We ran r2SCAN meta-GGA on WCu [P63/mmc] and found that its average volume per atom is 15.0 A^3/atom. We ran r2SCAN meta-GGA on AsIrPd₅ [#123] and found that its average volume per atom is 15.6 A^3/atom. We ran HSE06 hybrid DFT on ZnCdAs4 [P2/m] and found that its average volume per atom is 20.8 A^3/atom. We ran OFR2 on AlCo₃ [#221] and found that its average volume per atom is 11.0 A^3/atom.